Cd-substituted AlP (F-43m, 1.56% Cd occupancy on the Al site, 3.8×10²⁰ cm⁻³), without spin-orbit coupling, periodic arrangement of neutral dopant atoms, undoped bulk r2SCAN cell dimensions by LAK on r2SCAN geometries (remark: not checked against measurements; its carriers are neither clearly free nor bound; the valence band edge is ill-defined) -> shift on doping of the lowest level into which the valence band edge splits (minority spin) -0.145 eV, spectral weight of the lowest level into which the valence band edge splits (minority spin) 44 %, shift on doping of the second-lowest level into which the valence band edge splits (minority spin) 0.176 eV, spectral weight of the second-lowest level into which the valence band edge splits (minority spin) 54 %
In2O3 (Ia-3) with Re on 3.12% of the In sites (9.5×10²⁰ cm⁻³), periodic array of neutral dopants, site beside 6 O, at the undoped r2SCAN lattice, site symmetry -3, no spin-orbit coupling by TASK on r2SCAN geometries (remark: not checked against measurements) -> shift on doping of the lowest level into which the valence band edge splits (majority spin) -0.355 eV, spectral weight of the lowest level into which the valence band edge splits (majority spin) 7 %, shift on doping of the second-lowest level into which the valence band edge splits (majority spin) -0.041 eV, spectral weight of the second-lowest level into which the valence band edge splits (majority spin) 81 %
4H-SiC (space group P6₃mc) with 1.56% of the Si atoms replaced by In (7.6×10²⁰ cm⁻³), periodically repeated neutral dopants, h site coordinated by 4 C, r2SCAN lattice constants of the pristine host, site symmetry 3m, no SOC by r2SCAN (remark: not checked against measurements; another form is close in energy, and other methods may prefer it; its carriers are neither clearly free nor bound; the valence band edge is ill-defined) -> shift on doping of the lowest level into which the valence band edge splits (minority spin) -0.195 eV, spectral weight of the lowest level into which the valence band edge splits (minority spin) 40 %, shift on doping of the second-lowest level into which the valence band edge splits (minority spin) 0.178 eV, spectral weight of the second-lowest level into which the valence band edge splits (minority spin) 57 %
chlorine-doped cubic-phase SrTiO₃ (Pm-3m) (Cl on 1.23% of O sites, 6.2×10²⁰ Cl atoms per cm³), without spin-orbit coupling, periodic arrangement of neutral dopant atoms, undoped bulk r2SCAN cell dimensions by TASK on r2SCAN geometries (remark: not checked against measurements; forms that distort the whole host were lower) -> shift on doping of the lowest level into which the valence band edge splits -0.052 eV, spectral weight of the lowest level into which the valence band edge splits 64 %, shift on doping of the second-lowest level into which the valence band edge splits 0.001 eV, spectral weight of the second-lowest level into which the valence band edge splits 33 %
2H-WS₂:Zr (P63/mmc, [Zr] = 7.7×10²⁰ cm⁻³, 4.17% of W sites), periodically doped bulk layered solid, neutral dopants, cell held at the pristine r2SCAN+rVV10 size and shape, no spin-orbit interaction by TASK on r2SCAN+rVV10 geometries (remark: not checked against measurements; its carriers just fill a band of the ordered array, and might be free in a random alloy) -> shift on doping of the lowest level into which the valence band edge splits -0.736 eV, spectral weight of the lowest level into which the valence band edge splits 11 %, shift on doping of the second-lowest level into which the valence band edge splits 0.156 eV, spectral weight of the second-lowest level into which the valence band edge splits 87 %
BP (F-43m) with Cd on 6.25% of the B sites (2.7×10²¹ cm⁻³), periodic array of neutral dopants, at the undoped r2SCAN lattice, no spin-orbit coupling by TASK on r2SCAN geometries (remark: not checked against measurements; its carriers are neither clearly free nor bound; the valence band edge is ill-defined) -> shift on doping of the lowest level into which the valence band edge splits -1.214 eV, spectral weight of the lowest level into which the valence band edge splits 30 %, shift on doping of the second-lowest level into which the valence band edge splits 0.733 eV, spectral weight of the second-lowest level into which the valence band edge splits 62 %
bulk AlP (F-43m) in which Mg substitutes for 6.25% of the Al (N_Mg = 1.5×10²¹ cm⁻³), without spin-orbit coupling, periodic arrangement of neutral dopant atoms, undoped bulk r2SCAN cell dimensions by HSE06 on r2SCAN geometries (remark: not checked against measurements) -> shift on doping of the lowest level into which the valence band edge splits -0.562 eV, spectral weight of the lowest level into which the valence band edge splits 8 %, shift on doping of the second-lowest level into which the valence band edge splits 0.130 eV, spectral weight of the second-lowest level into which the valence band edge splits 91 %
cubic BN (F-43m) with C/(C+B) = 6.25% (5.3×10²¹ cm⁻³), non-SOC calculation, ordered array of charge-neutral dopants, undoped r2SCAN cell parameters, dopant point group 3m by LAK on r2SCAN geometries (remark: not checked against measurements; the valence band edge is ill-defined) -> shift on doping of the lowest level into which the valence band edge splits (minority spin) -1.284 eV, spectral weight of the lowest level into which the valence band edge splits (minority spin) 9 %, shift on doping of the second-lowest level into which the valence band edge splits (minority spin) -0.130 eV, spectral weight of the second-lowest level into which the valence band edge splits (minority spin) 64 %, shift on doping of the third-lowest level into which the valence band edge splits (minority spin) 0.753 eV, spectral weight of the third-lowest level into which the valence band edge splits (minority spin) 23 %